Relaxed structures from a DFT study of Se on C's site in B4C (Cm)

They can include metastable forms and reference structures, such as a clean host or a free molecule. Learned potentials proposed many of the starting structures, and made any amorphous part.

A periodic cell (B96C23Se), relaxed in HSE06 with forces of up to 0.18 eV/Å left:
120
Lattice="-4.8622 0 8.8409 -8.7521 -5.594 -0.0004 8.7521 -5.594 0.0004" pbc="T T T"
B -4.338 -8.405 0.018
B -0.002 -5.595 0.008
B -4.35 -2.782 0.01
B 0.926 -9.758 0.442
B 0.928 -1.467 0.44
B -3.479 -6.962 0.538
B 0.865 -7.031 0.537
B 5.263 -6.942 0.536
B -3.48 -4.224 0.527
B 0.87 -4.163 0.526
B 5.28 -4.239 0.544
B -0.499 -10.286 1.318
B -6.308 -6.523 1.263
B -6.307 -4.704 1.257
B -1.981 -1.902 1.338
B -0.52 -0.955 1.315
B -1.959 -9.296 1.368
B -4.909 -7.498 1.416
B -1.98 -7.491 1.363
B 3.815 -7.475 1.438
B -0.57 -6.496 1.444
B 2.368 -6.502 1.359
B -0.568 -4.685 1.438
B 2.378 -4.698 1.351
B -4.915 -3.697 1.411
B -1.986 -3.695 1.356
B 3.823 -3.711 1.442
B 1.052 -9.75 2.149
B 1.044 -1.486 2.165
B -3.425 -6.965 2.282
B 0.921 -7.039 2.292
B 5.33 -6.962 2.288
B -3.425 -4.213 2.274
B 0.936 -4.177 2.281
B 5.334 -4.214 2.29
B -8.522 -5.673 2.551
B -6.829 -5.614 2.681
B -2.551 -8.369 2.82
B 1.804 -5.603 2.793
B -2.554 -2.792 2.802
B -4.351 -8.389 2.908
B 0.013 -5.6 2.915
B -4.358 -2.797 2.9
C 0.981 -8.43 3.066
C -3.305 -5.584 3.104
C 5.421 -5.586 3.119
C 1.061 -2.788 3.09
B -0.38 -8.772 3.619
B -4.644 -5.588 3.593
B 4.067 -5.594 3.566
B -0.279 -2.755 3.614
C -6.001 -5.597 4.063
C 2.739 -5.593 4.091
Se -9.314 -5.1 4.142
C -1.628 -2.804 4.098
C -1.697 -8.286 4.17
C -5.093 -8.388 4.4
B 1.875 -8.407 4.398
B -2.449 -5.562 4.439
C -0.711 -5.578 4.412
C -5.115 -2.804 4.379
B 1.931 -2.794 4.421
B -2.512 -11.136 4.47
B -5.962 -6.953 4.944
B 2.786 -6.97 4.925
B -5.968 -4.23 4.935
B 2.796 -4.23 4.946
B -1.575 -6.957 4.958
B -1.567 -4.154 4.959
B -1.577 -1.516 5.049
B -1.977 -9.449 5.146
B -4.451 -3.697 5.749
B -4.455 -1.91 5.738
B -4.479 -9.282 5.789
B -4.446 -7.478 5.765
B -0.066 -6.478 5.777
B -0.065 -4.687 5.774
B -7.387 -7.498 5.884
B 1.356 -7.472 5.851
B -8.855 -6.626 5.877
B -3.016 -6.469 5.875
B -3.015 -4.663 5.868
B -7.378 -3.669 5.915
B 1.359 -3.701 5.859
B -3.001 -0.966 5.858
B -3.097 -10.298 5.968
B -8.785 -4.627 5.974
B -5.875 -6.96 6.698
B -1.494 -6.991 6.709
B 2.881 -6.967 6.669
B -5.865 -4.214 6.692
B -1.492 -4.165 6.709
B 2.862 -4.211 6.691
B -1.548 -9.745 6.766
B -1.549 -1.447 6.767
B -5.004 -8.378 7.21
B -9.356 -5.628 7.236
B -0.616 -5.58 7.227
B -4.99 -2.796 7.191
B -6.782 -8.392 7.341
B -11.171 -5.613 7.344
B -2.417 -5.581 7.344
B -6.769 -2.776 7.335
C -5.735 -5.585 7.522
C 3.026 -5.597 7.479
C -1.355 -8.355 7.562
C -1.333 -2.825 7.567
B -2.696 -8.337 8.024
B -7.076 -5.595 8.006
B 1.686 -5.596 7.975
B -2.682 -2.837 7.995
C -4.047 -8.371 8.477
C -8.411 -5.597 8.527
C 0.353 -5.587 8.508
C -4.033 -2.832 8.457
C -7.485 -8.392 8.839
C -11.854 -5.62 8.772
C -3.136 -5.591 8.833
C -7.493 -2.787 8.825
B -4.823 -0.016 8.761

A periodic cell (B96C23Se, charge -1, net moment 1 μB), relaxed in HSE06:
120
Lattice="-4.8622 0 8.8409 -8.7521 -5.594 -0.0004 8.7521 -5.594 0.0004" pbc="T T T"
B -4.34 -8.405 0.015
B -0.005 -5.591 0.009
B -4.353 -2.787 0
B 0.929 -9.757 0.44
B -3.479 -6.959 0.531
B 0.874 -7.024 0.53
B 5.262 -6.947 0.532
B -3.481 -4.226 0.524
B 0.872 -4.156 0.529
B 5.282 -4.236 0.545
B 0.919 -1.461 0.454
B -0.499 -10.279 1.314
B -6.313 -6.518 1.273
B -6.309 -4.704 1.261
B -1.982 -1.903 1.339
B -0.525 -0.941 1.324
B -1.957 -9.293 1.367
B -4.91 -7.495 1.414
B -1.978 -7.489 1.357
B 3.813 -7.476 1.429
B -0.565 -6.493 1.441
B 2.373 -6.491 1.355
B -0.567 -4.683 1.438
B 2.379 -4.687 1.357
B -4.917 -3.697 1.406
B -1.987 -3.696 1.355
B 3.827 -3.708 1.442
B 1.055 -9.738 2.147
B 1.029 -1.469 2.185
B -3.425 -6.965 2.278
B 0.934 -7.026 2.283
B 5.325 -6.966 2.28
B -3.427 -4.212 2.271
B 0.931 -4.165 2.289
B 5.34 -4.217 2.292
B -8.539 -5.646 2.57
B -6.836 -5.604 2.687
B -2.545 -8.364 2.815
B 1.813 -5.594 2.794
B -2.556 -2.795 2.8
B -4.348 -8.391 2.904
B 0.016 -5.595 2.913
B -4.36 -2.796 2.895
C 0.992 -8.406 3.054
C -3.306 -5.584 3.104
C 5.422 -5.596 3.104
C 1.039 -2.778 3.106
B -0.363 -8.729 3.639
B -4.646 -5.593 3.589
B 4.096 -5.609 3.63
B -0.294 -2.693 3.67
C -5.999 -5.599 4.065
C 2.742 -5.598 4.098
Se -9.291 -4.998 4.138
C -1.65 -2.811 4.105
C -1.705 -8.271 4.173
C -5.093 -8.389 4.398
B 1.877 -8.41 4.398
B -2.452 -5.558 4.442
C -0.712 -5.578 4.412
C -5.113 -2.804 4.382
B 1.929 -2.794 4.425
B 6.226 -5.599 4.475
B -5.963 -6.957 4.946
B 2.782 -6.976 4.934
B -5.956 -4.229 4.937
B 2.79 -4.234 4.948
B -1.584 -6.952 4.96
B -1.57 -4.153 4.959
B -1.592 -1.481 5.024
B -2.048 -9.467 5.106
B -4.476 -9.29 5.78
B -4.446 -7.481 5.763
B -0.068 -6.483 5.777
B -0.066 -4.69 5.774
B -4.444 -3.695 5.759
B -4.457 -1.914 5.758
B -3.122 -10.342 5.93
B -7.391 -7.505 5.898
B 1.352 -7.487 5.853
B -8.838 -6.613 5.888
B -3.019 -6.467 5.877
B -3.012 -4.663 5.873
B -7.361 -3.7 5.923
B 1.362 -3.705 5.864
B -3.03 -0.973 5.887
B -8.712 -4.723 5.976
B -1.504 -9.755 6.71
B -5.871 -6.965 6.697
B -1.494 -6.996 6.708
B 2.873 -6.975 6.675
B -5.849 -4.217 6.695
B -1.492 -4.17 6.71
B 2.865 -4.216 6.692
B -1.532 -1.464 6.745
B -4.997 -8.383 7.208
B -9.393 -5.64 7.248
B -0.617 -5.584 7.226
B -4.991 -2.8 7.2
B -6.777 -8.397 7.341
B -11.175 -5.634 7.34
B -2.417 -5.582 7.345
B -6.767 -2.788 7.337
C -1.343 -8.372 7.54
C -5.736 -5.589 7.524
C 3.026 -5.601 7.482
C -1.335 -2.837 7.566
B -2.684 -8.365 7.996
B -7.097 -5.588 7.959
B 1.688 -5.594 7.98
B -2.686 -2.805 7.982
C -4.031 -8.369 8.471
C -8.419 -5.595 8.522
C 0.353 -5.587 8.507
C -4.033 -2.823 8.466
C -7.486 -8.386 8.835
C -11.852 -5.624 8.773
C -3.135 -5.583 8.832
C -7.492 -2.793 8.825
B -4.819 -0.013 8.764

A periodic cell (B96C23Se, charge -2), relaxed in HSE06 with forces of up to 0.12 eV/Å left:
120
Lattice="-4.8622 0 8.8409 -8.7521 -5.594 -0.0004 8.7521 -5.594 0.0004" pbc="T T T"
B -4.352 -8.401 0.002
B 0.908 -9.734 0.452
B 0.866 -6.998 0.507
B 5.258 -6.962 0.51
B -3.481 -6.949 0.52
B -3.491 -4.254 0.504
B 0.851 -4.154 0.522
B 5.263 -4.232 0.524
B 0.891 -1.437 0.489
B -1.985 -9.276 1.344
B -1.99 -7.484 1.341
B -6.34 -6.501 1.295
B 2.373 -6.466 1.328
B -6.328 -4.69 1.259
B 2.367 -4.671 1.346
B -1.999 -3.703 1.345
B -1.995 -1.907 1.341
B -0.532 -10.245 1.352
B -4.925 -7.49 1.406
B 3.801 -7.477 1.397
B -0.574 -6.492 1.431
B -0.583 -4.681 1.433
B -4.927 -3.695 1.388
B 3.813 -3.7 1.427
B -0.553 -0.913 1.372
B 1.035 -9.703 2.164
B 0.99 -1.429 2.223
B -3.437 -6.969 2.262
B 0.953 -6.996 2.259
B 5.308 -6.97 2.251
B -3.441 -4.214 2.254
B 5.328 -4.218 2.264
B 0.916 -4.146 2.288
B -8.591 -5.58 2.648
B -6.859 -5.571 2.698
B -2.551 -8.366 2.784
B 1.833 -5.574 2.787
B -2.571 -2.802 2.786
B -4.357 -8.396 2.888
B 0.023 -5.589 2.899
B -4.367 -2.789 2.875
C 1.058 -8.349 3.049
C 5.416 -5.602 3.032
C -3.312 -5.588 3.092
C 0.997 -2.758 3.124
B -4.649 -5.594 3.58
B -0.229 -8.662 3.731
B 4.178 -5.605 3.735
B -0.327 -2.606 3.742
C -1.67 -8.325 4.095
C -5.999 -5.586 4.068
C 2.77 -5.593 4.094
C -1.689 -2.84 4.104
C -5.104 -8.39 4.384
B 1.928 -8.384 4.397
B -2.444 -5.584 4.421
C -0.707 -5.595 4.394
Se -9.05 -4.933 4.385
C -5.093 -2.791 4.38
B 1.918 -2.798 4.419
B 6.136 -5.648 4.457
B -5.968 -6.96 4.94
B -1.581 -7.002 4.924
B 2.795 -6.956 4.942
B -5.911 -4.213 4.945
B -1.568 -4.176 4.943
B 2.79 -4.238 4.942
B -1.933 -9.63 4.979
B -1.628 -1.471 4.99
B -4.453 -7.485 5.746
B -3.135 -10.356 5.85
B -4.473 -9.286 5.762
B -3.016 -6.493 5.849
B -0.07 -6.502 5.761
B -0.065 -4.709 5.761
B -4.401 -3.682 5.756
B -4.453 -1.91 5.758
B -7.393 -7.543 5.899
B 1.369 -7.487 5.855
B -8.865 -6.691 5.886
B -2.997 -4.685 5.855
B 1.369 -3.726 5.858
B -3.078 -0.957 5.866
B -7.278 -3.679 5.964
B -8.431 -4.888 6.25
B -10.167 -4.195 6.646
B -1.499 -7.022 6.681
B 2.887 -6.967 6.688
B -5.871 -6.946 6.688
B -5.76 -4.21 6.696
B -1.492 -4.193 6.695
B 2.873 -4.212 6.69
B -1.574 -1.482 6.728
B -4.995 -8.373 7.198
B -0.624 -5.605 7.209
B -4.952 -2.785 7.202
B -6.774 -8.395 7.337
B -9.493 -5.676 7.328
B -11.23 -5.63 7.312
B -2.425 -5.599 7.325
B -6.722 -2.779 7.35
C -1.333 -8.409 7.492
C -5.803 -5.57 7.496
C 3.025 -5.591 7.497
B -7.312 -5.485 7.534
C -1.35 -2.859 7.549
B -2.677 -8.394 7.955
B 1.678 -5.59 7.973
B -2.687 -2.786 7.995
C -4.018 -8.359 8.46
C -8.442 -5.622 8.532
C 0.344 -5.594 8.49
C -4.03 -2.794 8.493
C -7.494 -8.381 8.823
C -11.887 -5.602 8.779
B -4.946 -5.587 8.827
C -3.162 -5.573 8.809
B 3.903 -5.588 8.801
B -9.219 -2.802 8.816
C -7.484 -2.807 8.818

A periodic cell (B96C23Se, charge -4), relaxed in HSE06:
120
Lattice="-4.8622 0 8.8409 -8.7521 -5.594 -0.0004 8.7521 -5.594 0.0004" pbc="T T T"
B 4.402 -2.818 0.011
B 0.905 -9.736 0.456
B -3.477 -6.956 0.52
B 0.867 -7 0.51
B 5.158 -6.963 0.523
B -3.497 -4.263 0.508
B 5.259 -4.263 0.531
B 0.862 -4.157 0.53
B 0.77 -1.422 0.572
B -0.919 -0.738 1.061
B -0.535 -10.203 1.31
B -1.979 -9.246 1.323
B -1.991 -7.473 1.339
B -6.307 -6.503 1.342
B 2.365 -6.485 1.339
B -6.302 -4.721 1.29
B -2.066 -1.935 1.297
B -4.911 -7.495 1.419
B 3.767 -7.515 1.415
B -0.571 -6.49 1.434
B -0.575 -4.684 1.438
B 2.379 -4.688 1.351
B -4.937 -3.723 1.413
B -2.007 -3.714 1.352
B 3.826 -3.707 1.439
B 1.033 -9.739 2.166
B -7.636 -7.036 2.265
B -3.424 -6.97 2.264
B 0.949 -7.009 2.267
B 5.279 -6.988 2.251
B -3.441 -4.23 2.261
B 0.941 -4.166 2.292
B 5.342 -4.219 2.265
B -8.681 -5.716 2.527
B -6.843 -5.592 2.71
B -2.535 -8.367 2.784
B 1.841 -5.591 2.794
B -2.569 -2.815 2.784
B -4.341 -8.4 2.895
B 0.03 -5.597 2.905
B -4.36 -2.806 2.898
C 5.416 -5.611 3.027
C 1.071 -8.365 3.052
C -3.312 -5.598 3.095
C 1.06 -2.796 3.126
B -4.698 -5.573 3.463
B -0.285 -2.621 3.642
B -0.216 -8.705 3.71
B 4.193 -5.616 3.757
C -1.646 -8.336 4.096
C -5.991 -5.583 4.096
C 2.78 -5.6 4.102
C -1.642 -2.825 4.084
Se -9.046 -4.99 4.318
C -5.083 -8.382 4.393
B 1.935 -8.391 4.407
B -2.444 -5.584 4.424
C -0.698 -5.597 4.399
C -5.084 -2.802 4.403
B 1.939 -2.81 4.433
B 6.123 -5.66 4.464
B -5.954 -6.955 4.944
B -1.564 -7.005 4.928
B -1.544 -4.173 4.94
B -1.907 -9.654 4.971
B 2.801 -6.961 4.96
B -5.899 -4.218 4.959
B 2.806 -4.237 4.951
B -1.638 -1.477 5.002
B -4.468 -9.284 5.773
B -4.441 -7.483 5.754
B -0.049 -6.5 5.769
B -0.04 -4.709 5.77
B -4.392 -3.682 5.78
B -4.458 -1.912 5.786
B -3.122 -10.354 5.855
B -7.387 -7.542 5.891
B 1.377 -7.488 5.86
B -8.866 -6.686 5.877
B -2.998 -6.49 5.855
B -2.978 -4.683 5.861
B 1.384 -3.724 5.862
B -3.079 -0.964 5.879
B -7.277 -3.679 5.959
B -8.439 -4.879 6.226
B -10.161 -4.205 6.638
B -1.473 -7.017 6.688
B -5.868 -6.949 6.69
B 2.878 -6.941 6.713
B -5.762 -4.204 6.709
B -1.469 -4.197 6.704
B 2.868 -4.225 6.689
B -1.571 -1.486 6.731
B -4.995 -8.375 7.197
B -0.543 -5.603 7.231
B -4.958 -2.78 7.226
B -6.773 -8.404 7.331
B -9.48 -5.681 7.314
B -11.221 -5.633 7.324
B -2.389 -5.6 7.33
B -6.741 -2.771 7.353
C -1.347 -8.419 7.487
C -5.805 -5.57 7.503
C 3.016 -5.559 7.47
B -7.317 -5.482 7.53
C -1.37 -2.861 7.564
B -2.688 -8.41 7.953
B -2.703 -2.736 8.039
C -4.02 -8.351 8.465
B 1.93 -5.733 8.521
C -8.443 -5.629 8.529
C 0.398 -5.621 8.525
C -4.046 -2.779 8.534
B -4.78 -11.151 8.705
C -7.495 -8.38 8.819
C -11.849 -5.593 8.795
B -4.94 -5.587 8.831
C -3.147 -5.578 8.813
B -9.259 -2.819 8.831
C -7.533 -2.83 8.815

A periodic cell (B96C23Se, charge -3, net moment 1 μB), relaxed in HSE06:
120
Lattice="-4.8622 0 8.8409 -8.7521 -5.594 -0.0004 8.7521 -5.594 0.0004" pbc="T T T"
B -4.353 -8.405 0.009
B 0.912 -9.733 0.438
B -3.483 -6.959 0.543
B 0.867 -6.993 0.507
B 5.261 -6.964 0.51
B -3.494 -4.26 0.513
B 0.852 -4.151 0.526
B 5.267 -4.233 0.529
B 0.894 -1.44 0.482
B -0.524 -10.246 1.316
B -1.979 -9.279 1.345
B -6.334 -6.502 1.281
B 2.373 -6.462 1.331
B -6.317 -4.7 1.253
B -1.997 -3.701 1.346
B -1.991 -1.905 1.334
B -0.554 -0.903 1.343
B -4.928 -7.499 1.412
B -1.989 -7.489 1.353
B 3.804 -7.475 1.398
B -0.574 -6.488 1.434
B -0.581 -4.678 1.436
B 2.364 -4.666 1.355
B -4.926 -3.694 1.39
B 3.815 -3.705 1.433
B 1.053 -9.7 2.136
B 5.313 -6.97 2.25
B 0.987 -1.423 2.219
B -3.438 -6.975 2.274
B 0.953 -6.994 2.258
B -3.44 -4.212 2.258
B 5.332 -4.222 2.269
B 0.908 -4.135 2.3
B -8.606 -5.569 2.61
B -6.867 -5.571 2.687
B -2.55 -8.371 2.798
B 1.835 -5.569 2.79
B -2.567 -2.801 2.787
B -4.358 -8.401 2.893
B 0.023 -5.586 2.903
B -4.366 -2.785 2.873
C 1.051 -8.356 3.025
C 5.42 -5.605 3.032
C -3.318 -5.588 3.099
C 0.978 -2.744 3.136
B -4.657 -5.591 3.582
B -0.272 -8.691 3.666
B 4.198 -5.606 3.767
B -0.333 -2.519 3.802
C -1.682 -8.31 4.116
C -6.008 -5.585 4.062
C 2.778 -5.587 4.095
C -1.696 -2.846 4.106
Se -9.027 -4.904 4.315
C -5.106 -8.388 4.388
B 1.912 -8.381 4.379
B -2.449 -5.58 4.43
C -0.711 -5.593 4.4
C -5.096 -2.788 4.375
B 1.915 -2.791 4.42
B 6.151 -5.64 4.456
B -5.972 -6.955 4.943
B -1.591 -6.998 4.934
B 2.793 -6.958 4.933
B -5.923 -4.21 4.943
B -1.571 -4.173 4.944
B 2.787 -4.233 4.944
B -1.904 -9.636 4.989
B -1.618 -1.469 4.98
B -3.129 -10.352 5.847
B -4.472 -9.282 5.764
B -4.457 -7.478 5.751
B 1.362 -7.49 5.845
B -0.074 -6.5 5.761
B -0.067 -4.706 5.763
B -4.407 -3.68 5.752
B -4.452 -1.91 5.754
B -7.393 -7.54 5.906
B -8.848 -6.667 5.879
B -3.02 -6.485 5.858
B -2.999 -4.679 5.86
B 1.369 -3.721 5.861
B -3.071 -0.956 5.86
B -7.289 -3.679 5.951
B -8.379 -4.903 6.301
B -10.145 -4.201 6.648
B -1.499 -7.02 6.687
B 2.882 -6.968 6.677
B -5.876 -6.938 6.696
B -5.768 -4.209 6.695
B -1.493 -4.19 6.698
B 2.873 -4.208 6.688
B -1.551 -1.483 6.72
B -4.996 -8.367 7.198
B -0.624 -5.602 7.211
B -4.956 -2.785 7.197
B -6.775 -8.392 7.341
B -9.479 -5.675 7.34
B -11.22 -5.637 7.301
B -2.426 -5.594 7.33
B -6.725 -2.779 7.34
C -1.328 -8.409 7.496
C -5.811 -5.564 7.51
C 3.028 -5.591 7.482
B -7.331 -5.464 7.574
C -1.347 -2.86 7.555
B -2.673 -8.4 7.949
B 1.687 -5.593 7.973
B -2.686 -2.778 7.993
C -4.014 -8.351 8.454
C 0.35 -5.594 8.49
C -4.03 -2.797 8.488
C -8.458 -5.64 8.573
B -4.827 -11.18 8.772
C -7.498 -8.38 8.828
C -11.876 -5.62 8.762
B -4.945 -5.583 8.831
C -3.161 -5.568 8.814
B -9.216 -2.804 8.819
C -7.483 -2.812 8.815

A periodic cell (B96C23Se, charge +2), relaxed in DD-RSH-CAM with forces of up to 0.13 eV/Å left:
120
Lattice="-4.8622 0 8.8409 -8.7521 -5.594 -0.0004 8.7521 -5.594 0.0004" pbc="T T T"
B -4.355 -8.402 0.005
B 0.002 -5.597 0.001
B -4.354 -2.791 0.005
B 0.91 -9.74 0.456
B -3.492 -6.962 0.534
B 0.866 -7.029 0.529
B 5.259 -6.948 0.527
B -3.49 -4.229 0.533
B 0.864 -4.162 0.529
B 5.26 -4.243 0.526
B 0.912 -1.452 0.455
B -0.541 -10.255 1.326
B -1.986 -9.291 1.339
B -1.991 -7.493 1.347
B -6.325 -6.504 1.281
B -6.325 -4.691 1.278
B 2.378 -4.696 1.349
B -1.991 -3.702 1.349
B -1.986 -1.905 1.335
B -0.541 -0.935 1.327
B -4.925 -7.491 1.418
B 3.812 -7.48 1.433
B -0.575 -6.501 1.438
B 2.378 -6.498 1.351
B -0.575 -4.688 1.436
B -4.925 -3.699 1.419
B 3.812 -3.708 1.435
B 1.014 -9.733 2.184
B 1.015 -1.459 2.182
B -3.431 -6.967 2.277
B 0.937 -7.019 2.277
B 5.327 -6.974 2.275
B -3.43 -4.225 2.276
B 0.937 -4.172 2.277
B 5.327 -4.216 2.274
B -8.567 -5.597 2.57
B -6.85 -5.595 2.706
B -2.558 -8.384 2.79
B 1.806 -5.595 2.799
B -2.558 -2.806 2.79
B -4.356 -8.39 2.906
B 0.014 -5.596 2.917
B -4.356 -2.802 2.906
C 1.066 -8.418 3.086
C -3.303 -5.596 3.101
C 5.412 -5.596 3.089
C 1.066 -2.773 3.087
B 4.049 -5.596 3.522
B -0.281 -8.326 3.557
B -4.646 -5.595 3.586
B -0.282 -2.865 3.555
C -1.623 -8.351 4.092
C -6.003 -5.595 4.066
C 2.741 -5.595 4.091
C -1.624 -2.84 4.091
Se -9.333 -5.595 4.302
C -5.09 -8.388 4.391
B 1.933 -8.397 4.417
B -2.445 -5.597 4.425
C -0.707 -5.595 4.407
C -5.09 -2.802 4.391
B 1.933 -2.797 4.418
B 6.125 -5.597 4.465
B -5.947 -6.954 4.942
B 2.804 -6.959 4.939
B -5.946 -4.239 4.94
B 2.806 -4.233 4.938
B -1.697 -9.597 5.031
B -1.563 -7.001 4.957
B -1.565 -4.19 4.957
B -1.693 -1.592 5.027
B -4.457 -9.279 5.768
B -4.436 -7.487 5.758
B -0.054 -6.493 5.776
B -0.054 -4.701 5.774
B -4.437 -3.708 5.76
B -4.457 -1.916 5.765
B -3.053 -10.273 5.895
B -7.352 -7.518 5.891
B 1.37 -7.475 5.854
B -3.011 -6.5 5.864
B -3.011 -4.689 5.862
B -7.352 -3.671 5.893
B 1.37 -3.715 5.856
B -3.053 -0.918 5.896
B -8.772 -6.611 5.964
B -8.772 -4.582 5.963
B -1.52 -9.743 6.748
B -5.858 -6.965 6.7
B -1.486 -7.011 6.703
B 2.884 -6.97 6.686
B -5.858 -4.226 6.699
B -1.487 -4.179 6.704
B 2.884 -4.221 6.685
B -1.52 -1.447 6.745
B -4.99 -8.385 7.207
B -0.61 -5.594 7.226
B -4.99 -2.805 7.207
B -6.771 -8.404 7.342
B -11.167 -5.596 7.341
B -9.375 -5.594 7.274
B -2.412 -5.596 7.342
B -6.771 -2.787 7.342
C -1.349 -8.374 7.544
C -5.731 -5.596 7.524
C 3.029 -5.596 7.484
C -1.349 -2.816 7.543
B -2.693 -8.327 8.014
B -7.064 -5.595 8.032
B 1.685 -5.595 7.975
B -2.694 -2.863 8.01
C -4.04 -8.368 8.479
C -8.412 -5.594 8.53
C 0.35 -5.595 8.503
C -4.04 -2.822 8.479
C -7.498 -8.396 8.823
C -11.866 -5.595 8.781
C -3.136 -5.595 8.828
B 3.917 -5.597 8.771
C -7.497 -2.793 8.822

A periodic cell (B96C23Se, charge +1, net moment 1 μB), relaxed in DD-RSH-CAM with forces of up to 0.16 eV/Å left:
120
Lattice="-4.8622 0 8.8409 -8.7521 -5.594 -0.0004 8.7521 -5.594 0.0004" pbc="T T T"
B -4.35 -8.405 0.011
B -4.35 -2.787 0.01
B 0.917 -9.74 0.449
B -3.488 -6.961 0.532
B 0.867 -7.029 0.523
B 5.264 -6.946 0.531
B -3.488 -4.229 0.532
B 0.866 -4.16 0.524
B 5.264 -4.245 0.531
B 0.914 -1.45 0.452
B -0.53 -10.25 1.325
B -1.981 -9.292 1.34
B -1.989 -7.493 1.349
B -6.325 -6.508 1.272
B 2.377 -6.498 1.347
B -6.321 -4.687 1.271
B 2.378 -4.697 1.345
B -1.979 -1.902 1.337
B -0.533 -0.931 1.33
B -4.921 -7.492 1.415
B 3.817 -7.474 1.435
B -0.573 -6.5 1.435
B -0.572 -4.686 1.433
B -4.923 -3.694 1.419
B -1.989 -3.701 1.352
B 3.816 -3.711 1.439
B 1.021 -9.731 2.17
B 1.019 -1.455 2.172
B -3.43 -6.969 2.276
B 0.935 -7.019 2.273
B 5.334 -6.966 2.282
B -3.429 -4.221 2.276
B 0.937 -4.17 2.275
B 5.333 -4.223 2.281
B -8.564 -5.589 2.571
B -6.848 -5.596 2.692
B -2.555 -8.386 2.794
B 1.812 -5.595 2.794
B -2.554 -2.803 2.796
B -4.354 -8.391 2.905
B 0.017 -5.595 2.911
B -4.354 -2.797 2.905
C 1.06 -8.415 3.08
C -3.31 -5.595 3.102
C 5.44 -5.593 3.11
C 1.06 -2.773 3.081
B 4.082 -5.599 3.55
B -0.285 -8.399 3.579
B -4.653 -5.595 3.591
B -0.283 -2.793 3.586
C -1.631 -8.359 4.099
C -6.012 -5.596 4.064
C 2.755 -5.596 4.081
C -1.632 -2.834 4.101
Se -9.257 -5.612 4.3
C -5.093 -8.389 4.39
B 1.928 -8.391 4.415
B -2.445 -5.597 4.425
C -0.708 -5.597 4.402
C -5.094 -2.804 4.388
B 1.929 -2.801 4.415
B 6.211 -5.588 4.476
B -5.965 -6.955 4.943
B 2.806 -6.957 4.936
B -5.963 -4.237 4.942
B 2.807 -4.236 4.935
B -1.561 -7.005 4.952
B -1.564 -4.189 4.952
B -1.733 -9.574 5.079
B -1.724 -1.624 5.086
B -4.459 -9.285 5.768
B -4.445 -7.489 5.754
B -0.057 -6.493 5.771
B -0.056 -4.704 5.769
B -4.446 -3.71 5.756
B -4.456 -1.913 5.761
B -3.046 -10.25 5.909
B -7.372 -7.54 5.896
B 1.372 -7.463 5.853
B -8.832 -6.706 5.949
B -3.014 -6.502 5.862
B -3.013 -4.69 5.859
B -8.825 -4.507 5.932
B -7.374 -3.652 5.897
B 1.371 -3.726 5.854
B -3.047 -0.94 5.897
B -5.869 -6.969 6.696
B -1.487 -7.014 6.701
B 2.886 -6.966 6.681
B -5.869 -4.222 6.696
B -1.487 -4.178 6.702
B 2.884 -4.226 6.682
B -1.543 -9.743 6.756
B -1.55 -1.443 6.77
B -4.994 -8.387 7.203
B -9.344 -5.6 7.236
B -0.611 -5.596 7.223
B -4.993 -2.804 7.201
B -6.769 -8.412 7.341
B -11.176 -5.593 7.344
B -2.412 -5.595 7.337
B -6.769 -2.779 7.341
C -5.737 -5.595 7.519
C 3.034 -5.596 7.484
C -1.341 -8.369 7.553
C -1.347 -2.826 7.557
B -2.69 -8.34 8.001
B -7.075 -5.594 8.016
B 1.69 -5.597 7.973
B -2.694 -2.845 8.009
C -4.037 -8.367 8.47
C -8.413 -5.595 8.528
C 0.354 -5.594 8.501
C -4.042 -2.82 8.471
C -7.495 -8.399 8.823
C -11.864 -5.593 8.773
B -4.864 -5.595 8.84
C -3.136 -5.595 8.822
B 3.919 -5.595 8.773
C -7.495 -2.793 8.824
